DFT results

formula & case & method & remark & core-level Rh 3d5/2 binding energy (from the Fermi level, calibrated to one measured line) [eV] & core-level Rh 3d5/2 binding-energy shift (relative to the substrate's own line) [eV] \\
\hline
bare (111)-oriented rhodium surface & surface Rh atom (bonded to 9 Rh, and to C of the adsorbate; 0.1 Å above the adsorbate-free surface's top heavy atom) beside the adsorbed product of the step SiMe3* → SiMe2* + Me* (earlier: SiMe3(NMe2) dissociates at its bond to NMe2), adsorbed at an areal density of 1.01/nm² & PBEsol ΔSCF on r²SCAN+rVV10 geometries & its lab check passed, but had no case like this; the product may have lower forms & 307.07 & -0.15 \\